Simulation summary

Calculations on Rb2S3 (Cmc21) (on the lattice of K2S3) with DFT-PBEsol yield an electron band mass of 0.52 m₀.
Calculations on Pr₂NiTiO₆ (Fm3̄m, No. 225) (pressurized to 8 GPa) with DFT-PBEsol yield a unit-cell parameter a of 7.569 Å, a density ρ of 7.420 g/cm3, a mean nearest-neighbour distance of 2.047 Å, a d_min(Ni–first shell) of 1.895 Å, a longest center-to-vertex distance in the Ni coordination polyhedron of 1.895 Å and a relative volume variation of -3.090 %.